First-principles data

crystal; system; theory; remark; interatomic distance from the attacked Si center to the leaving-group N [Å]; distance between the attacked Si and the Br of the molecule [Å]; internuclear distance r from the transferred H to the Br of the attacking molecule [Å]; r(leaving N···transferred H) [Å]
amorphous SiOCN with 11% H (modelled as Si40O40N18C10H14); reaction Si-N + HBr → Si-Br + H-N of one molecule with one Si-N bond, at one 1.73 Å bond picked as typical, with the attacked Si bonded to 3 O and 1 N, and the leaving N to 3 Si at angles of 115° and 122° to the bond, with the molecule beside it, before it reacts; r2SCAN+rVV10; the glass is a bond-switching model; 1.73; 4.32; 1.45; 4.34